formula & case & functional & remark & result \\
\hline
hexagonal La$_2$O$_3$ with a bare (0001) surface & Cl atom (bonded to Si, and to La of the surface) of intact adsorbed SiMe3Cl, coverage = 0.83/nm2 & r2SCAN ΔSCF on r2SCAN+rVV10 geometries & its lab check passed, but had no case like this; at best metastable, as a reacted form is lower; a little less sure, as it converged slowly & Cl 2p3/2 binding energy (referenced to the vacuum level of the adsorbate-free surface, calibrated to one measured line) 204.78 eV \\
hydroxylated cubic bixbyite In$_2$O$_3$(111) (3.4 bridging OH/nm²) & Cl atom (bonded to 2 In of the surface) of reacted SiMe3Cl (split into C3H9Si (on O) and Cl (on In)), coverage = 0.56/nm2 & HSE06 ΔSCF on r2SCAN+rVV10 geometries & its lab check passed, but had no case like this; other products may be lower & Cl 2p3/2 binding energy (referenced to the vacuum level of the adsorbate-free surface, calibrated to one measured line) 202.32 eV \\
fluorinated monoclinic HfO2(001), with 7.6 bridging F per nm² & Cl atom (bonded to Al) of intact adsorbed AlCl3, coverage 0.95 per nm² & r2SCAN ΔSCF on r2SCAN+rVV10 geometries & its lab check passed, but had no case like this; one of several forms of this termination; the surface is metastable, as it has a lower form & Cl 2p3/2 binding energy (referenced to the vacuum level of the adsorbate-free surface, calibrated to one measured line) 204.43 eV \\
bare Si(111), with adatoms and rest atoms (2×2) & Cl atom (bonded to Si of the surface) of reacted ZrCl4 (split into Cl3Zr (on Si) and Cl (on Si)), coverage 0.65 per nm² & HSE06 ΔSCF on r2SCAN+rVV10 geometries & its lab check passed, but had no case like this; the real surface's full reconstruction is left out; other products may be lower & Cl 2p3/2 binding energy (referenced to the vacuum level of the adsorbate-free surface, calibrated to one measured line) 203.85 eV \\
fluorinated wurtzite ZnO(10-10), with 11.9 F per nm² & Cl atom (bonded to Hf; Cl-Hf 2.41 Å) of intact adsorbed HfCl4, coverage 0.75 per nm² & PBEsol ΔSCF on r2SCAN+rVV10 geometries & its lab check passed, but had no case like this; the surface is metastable, as it has a lower form; at best metastable, as a reacted form is lower; a bond of the surface opens & Cl 2p3/2 binding energy (referenced to the vacuum level of the adsorbate-free surface, calibrated to one measured line) 205.49 eV \\
clean m-ZrO$_2$(001) & Cl atom (bonded to 2 Zr of the surface) of reacted SiMe3Cl (split into C3H9Si (on O) and Cl (on Zr)), coverage = 0.93/nm2 & PBEsol ΔSCF on r2SCAN+rVV10 geometries & its lab check passed, but had no case like this; the surface is metastable, as it has a lower form; other products may be lower & Cl 2p3/2 binding energy (referenced to the vacuum level of the adsorbate-free surface, calibrated to one measured line) 204.14 eV \\
amorphous Si$_3$N$_4$ with surface densities of 4.3 F per nm² and 4.3 NH per nm² & Cl atom (bonded to Zr; one of 4 alike) of intact adsorbed ZrCl4, coverage = 0.86/nm2 & r2SCAN ΔSCF on r2SCAN+rVV10 geometries & its lab check passed, but had no case like this; one small patch, and a learned potential made the glass; the surface is metastable, as it has a lower form & Cl 2p3/2 binding energy (referenced to the vacuum level of the adsorbate-free surface, calibrated to one measured line) 203.88 eV \\
Ru(0001) with one hcp-bound O atom per four top-layer Ru atoms (2×2 periodicity) & Cl atom (bonded to Nb, and to Ru of the surface; one of 2 alike) of intact adsorbed NbCl5, coverage = 0.99/nm2 & PBEsol ΔSCF on r2SCAN+rVV10 geometries & its lab check passed, but had no case like this & Cl 2p3/2 binding energy (referenced to the Fermi level, calibrated to one measured line) 198.60 eV \\
Si$_{0.5}$Ge$_{0.5}$(100)-(2×1):H with one H per dimer atom & Cl atom (in Cl5Si2; bonded to Si; one of 5 alike) of the adsorbed product of the step Si-H* + Si2Cl6 → Si-Si(SiCl3)Cl2* + HCl (SiCl3 = trichlorosilyl), coverage = 0.82/nm2 & HSE06 ΔSCF on r2SCAN+rVV10 geometries & its lab check passed, but had no case like this; one random arrangement of the alloy; the product may have lower forms & Cl 2p3/2 binding energy (referenced to the vacuum level of the adsorbate-free surface, calibrated to one measured line) 204.90 eV \\
bare (100) face of diamond, reconstructed 2×1 with symmetric dimers & Cl atom (in C2H6ClSi; bonded to Si) of reacted SiMe3Cl (split into C2H6ClSi (on C) and CH3 (on C)), coverage = 0.99/nm2 & HSE06 ΔSCF on r2SCAN+rVV10 geometries & its lab check passed, but had no case like this; other products may be lower & Cl 2p3/2 binding energy (referenced to the vacuum level of the adsorbate-free surface, calibrated to one measured line) 204.74 eV \\
clean NiSi(010) slab (Miller indices referred to the Pnma cell with b shortest) & Cl atom (in Cl3Nb; bonded to Nb, and to Ni of the surface) of reacted NbCl5 (split into Cl3Nb (on Ni and Si), Cl (on Si) and Cl (on Ni and Si)), coverage = 0.89/nm2 & r2SCAN ΔSCF on r2SCAN+rVV10 geometries & its lab check passed, but had no case like this; the thin slab distorts; the surface is metastable, as it has a lower form; other products may be lower & Cl 2p3/2 binding energy (referenced to the Fermi level, calibrated to one measured line) 198.24 eV \\
F/AlN(0001) at θ = 0.75 F per surface Al & Cl atom (bonded to Al, and to Al of the surface; Cl-Al 2.39 Å, Cl-surface Al 2.24 Å) of intact adsorbed AlCl3, coverage = 1.00/nm2 & HSE06 ΔSCF on r2SCAN+rVV10 geometries & its lab check passed, but had no case like this; the slab has an unscreened polarization field; partly dissociated, with a bond stretched by over 18%; the slab's own field lowers the top's lines by roughly 0.55 eV against the substrate's; at best metastable, as a reacted form is lower; a bond of the surface opens & Cl 2p3/2 binding energy (referenced to the vacuum level of the adsorbate-free surface, calibrated to one measured line) 205.71 eV \\
bare CoSi$_2$(111) slab whose topmost trilayer is Si–Co–Si & Cl atom (bonded to W) of intact adsorbed WOCl4, coverage = 0.91/nm2 & PBEsol ΔSCF on r2SCAN+rVV10 geometries & its lab check passed, but had no case like this; partly dissociated, with a bond stretched by over 18%; at best metastable, as a reacted form is lower; a charge-transfer final state, so the main line may lie higher & Cl 2p3/2 binding energy (referenced to the Fermi level, calibrated to one measured line) 198.15 eV \\